Computed values

Formula; Symmetry; System; Functional; Remark; Result
m-HfO2; -; hafnium vacancy defect, N↑ − N↓ equivalent to 0 μB at q = -2 and 1 μB at q = -3, higher-lying local minimum at q = -3; HSE06; "one charge is never the lowest (negative U); from an extrapolated curve; such values missed their lab check"; relaxation energy in charge state -2, from the equilibrium geometry of charge state -3 2.99 eV
scission of surface-bound IrO(CH2CHCH2) into surface-bound IrO and CH2CHCH2 on Ir(111); -; -; r²SCAN+rVV10//rev-vdW-DF2; this method puts whole depositions too far uphill; ΔrE for separately adsorbed species -0.73 eV
bare W(110); -; reaction TiCl4 → TiCl2* + Cl* + Cl* (in which further bonds part too), 1.13 nm² cell, gas at 10 Pa; transition-state theory on optB88-vdW//r²SCAN+rVV10; "r2SCAN+rVV10 missed its lab check on sticking probabilities; an upper limit; no saddle was found"; log10 γ (γ = reaction probability per collision) at 250 °C 0.0
gas-phase reaction CH3C(CH3)C(CH3)CH3 → CH3C(CH3)CCH3 + CH3; -; -; rev-vdW-DF2//PBE0-D3(BJ); not checked against measurements; molar reaction enthalpy at 298 K 392.6 kJ/mol
InGaZnO4; P2/m; Al on Ga's site next to interstitial F, Ga and Zn ordered in rows, charge 0, spin 1/2, about C1 symmetry, nucleus: In with 6 O at 2.14 to 2.25 Å, 4.94 Å from the atom with the most spin; DD-PBE0 on HSE06 geometries; the sign means little, as η is near 1; e²Qq/h of ¹¹⁵In -169 MHz
scission of surface-bound CCCCO into surface-bound CCC and CO on Mo(110); -; -; r²SCAN+rVV10//rev-vdW-DF2; the same calculation in rev-vdW-DF2 missed its lab check; transition-state energy relative to the adsorbed reactant 0.69 eV
gaseous Fe(dmbd)(CO)2; -; name: dicarbonyl(2,3-dimethylbutadiene)iron; PBE0-D3(BJ)//ωB97X-D3(BJ); a ground state's spin is unsure; ΔE(triplet → singlet) excluding zero-point energy 0.14 eV
amorphous multicomponent oxide with In, Ga and Zn cations in a mole ratio of 3:1:2; -; "O atom (neighbours Ga at 1.94 Å (which has 6 O), Zn at 1.99 Å (5 O), In at 2.05 Å (3 O), Zn at 2.33 Å (5 O); 3.69 Å from the defect) at an O vacancy (charge +1; the missing O was bonded to 1 In, 2 Ga and 1 Zn; nearest metals In at 1.8 Å, Ga at 2.1 Å, Zn at 2.1 Å, Ga at 2.2 Å and In at 3.8 Å)"; r2SCAN; "not checked against measurements; a learned potential made the glass; it may ionize in a larger cell; this form is never the stable one in HSE06"; "¹⁷O isotropic hyperfine coupling constant -27.0 MHz; ¹⁷O HFC tensor principal value of least magnitude -20.2 MHz; principal value of A(¹⁷O) with the second-largest magnitude -20.3 MHz; principal value of A(¹⁷O) with the largest magnitude -40.4 MHz"